First-principles data

We ran GGA-PBEsol on the band of the symmetric Si-C stretch of CH3 bonded to Si (mixed with the skeletal bend at Al bonded to four N; one mode per cell) at the reacting site after the step SiMe3(NMe2) → SiMe3* + NMe2* on bare AlN(10-10) (0.9 nm² cell) (remark: not checked against measurements; the product may have lower forms; rough, from few k-points) and found that its in-plane infrared intensity Ix + Iy per cell is 130 km/mol.
We ran rev-vdW-DF2 on the band of the rock of CH3 bonded to N (mixed with the antisymmetric deformation of CH3 bonded to N; the highest in wavenumber of 3 such; one mode per cell) at the reacting site after the step SiMe3(NMe2) → SiMe3* + NMe2* on bare Si(100), with buckled dimers (p(2×2)) (1.2 nm² cell) (remark: not checked against measurements; the product may have lower forms) and found that its out-of-plane IR intensity per cell is 6.7 km/mol.
We ran GGA-PBEsol on the band of the symmetric Si-O stretch of O bonded to two Si (mixed with the skeletal bend at Si bonded to C and three O; motion of the slab's own bonds; one mode per cell) at the reacting site after the step O-H* + Si(nPr)(OMe)3 → O-Si(nPr)(OMe)2* + MeOH on α-cristobalite SiO2(101) with 4.9 single silanols per nm² (1.6 nm² cell) (remark: not checked against measurements; the product may have lower forms; less sure, as it couples to atoms that were held; rough, from few k-points) and found that its in-plane infrared intensity Ix + Iy per cell is 69 km/mol.
When the band of the rock of NH2 bonded to N (mixed with the bend of NH bonded to Mo and N; one mode per cell) at the reacting site after the step N-MoF5* + N2H4 → N-MoF4(NHNH2)* + HF (earlier: MoF6 binds at N-H and loses F as HF; one surface proton had also moved) on (0001)-oriented β-Si3N4 with 6.0 NH2 and 6.0 NH surface species per nm² (in-plane cell area of 1.5 nm²) is calculated with rev-vdW-DF2 (remark: not checked against measurements; the product may have lower forms), the out-of-plane IR intensity per cell is 15 km/mol.
We ran rev-vdW-DF2 on the band of the skeletal bend at C bonded to Mo and O (mixed with the skeletal bend at Mo bonded to five C and O; skeletal bend at O bonded to C and Hf; the highest in wavenumber of 3 such; 2 modes per cell) at the reacting site after the step Mo(CO)6 → Mo(CO)5* + CO on hydroxylated (-111) surface of monoclinic HfO2 with 2.3 terminal OH/nm² and 2.3 bridging OH/nm² (in-plane cell area of 1.3 nm²) (remark: not checked against measurements; the product may have lower forms) and found that its out-of-plane IR intensity per cell is 0.7 km/mol.
We ran GGA-PBEsol on the band of the rock of CH3 bonded to Si (the highest in wavenumber of 3 such; 3 modes per cell) at the reacting site after the step SiMe3(NMe2) → SiMe3* + NMe2* on clean (0001) face of α-phase Al2O3 (in-plane cell area of 1.4 nm²) (remark: not checked against measurements; the product may have lower forms) and found that its out-of-plane IR intensity per cell is 50 km/mol.
We ran GGA-PBEsol on the band of the umbrella of CH3 bonded to Si (3 modes per cell) at the reacting site after the step O-H* + SiMe3(NMe2) → O-SiMe3* + HNMe2 on OH-terminated wurtzite ZnO(0001) (5.6 bridging OH nm⁻²) (in-plane cell area of 1.1 nm²) (remark: not checked against measurements; the slab has an unscreened polarization field; the product may have lower forms; rough, from few k-points) and found that its in-plane infrared intensity Ix + Iy per cell is 120 km/mol.
When the band of the antisymmetric stretch of H bonded to two Ga (mixed with the symmetric stretch of H bonded to two Ga; one mode per cell) at the reacting site after the step H2(g) → H* + H* (at an adatom and the nearest rest atom (bare Ga and bare Ga)) on clean GaN(0001)-2×2 with Ga adatoms (in-plane cell area of 1.0 nm²) is calculated with rev-vdW-DF2 (remark: not checked against measurements; the product may have lower forms), the out-of-plane IR intensity per cell is 11 km/mol.
When the band of the scissor of AsH2 bonded to Ge (one mode per cell) at the reacting site after the step AsH3(g) → AsH2* + H* (at two bonded surface atoms (bare Ge and bare Ge)) on Ge(110) with adsorbed H covering the rest of the surface (in-plane cell area of 1.4 nm²) is calculated with r2SCAN+rVV10 (remark: not checked against measurements; this method's intensities are noisy on Si and Ge, and weak ones by twofold or more; the product may have lower forms), the out-of-plane IR intensity per cell is 0.1 km/mol.